LiPt2Hg in P4/mmm; r²SCAN; ρ(300 K) 7.7 μΩ·cm
Li3AlF6 in No. 5; PBEsol; density 2.77 g/cm^3
LiCuZrS3 in Cmcm; r²SCAN; computed Kane energy at the minimum direct band gap 0.27 eV
OsIr3PtBe3 in No. 99; PBEsol; computed band gap Eg 0.00 eV
SrGa2N2 in No. 166; HSE06; total magnetic moment per atom 0.00 μB/atom
NaSr3F6 in R-3m; r2SCAN, for the best-conducting or the mean polarisation; photon energy at which the interband ε2 reaches 1 for the best-conducting or the mean polarization 10.40 eV; energy of the first plasmon for the polarisation of highest conductivity or averaged over polarisations 1.72 eV
TbRhO3 in No. 62; Boltzmann equation in r2SCAN; off-diagonal share of the lattice thermal conductivity at 300 K from r2SCAN Boltzmann transport 7 %; r2SCAN direction-averaged lattice thermal conductivity κL at 300 K 5.52 W m⁻¹ K⁻¹; highest-to-lowest directional ratio of lattice thermal conductivity κl at 300 K obtained by solving the BTE with r2SCAN force constants 1.24; κ_lat along the lowest-conductivity axis (T = 300 K, BTE, r²SCAN) 5.09 W m⁻¹ K⁻¹; mean relative phonon linewidth at 300 K (r2SCAN) 2.1 %
LiBF4 in No. 141; r²SCAN; high-frequency dielectric constant ε∞ 1.89; frequency of the lowest-lying optical mode 62 cm-1; maximum zone-center phonon frequency with LO-TO splitting 1215 cm-1; dielectric factor 1/ε∞ − 1/ε0 in the Fröhlich coupling 0.474
Bi2Si2Se3I2 in P-3m1; r2SCAN+D4; total magnetic moment per atom 0.00 μB/atom
DyHgPb in No. 189; r²SCAN; mean atomic volume 26.7 Å^3/atom
Mg3CuAl3Si2 in P3m1; r²SCAN; total magnetic moment per atom 0.00 μB/atom
CaPtGe3 in No. 107; r²SCAN; computed band gap Eg 0.00 eV